formula, symmetry, system, functional, result
tetragonal Mg2BeZn2Te5, I-4m2, -0.8% uniaxial strain along [110], PET-OMAD-S (machine-learned potential), strain energy per atom 0.183 meV per atom; axial stress under uniaxial loading (tensile positive) -0.260 GPa
BaCu2O2, I41/amd, -1.5% biaxial strain in the (110) plane, DFT (r2SCAN), "strain energy per atom 2.665 meV per atom; average in-plane normal stress (+ tensile, − compressive) -1.635 GPa"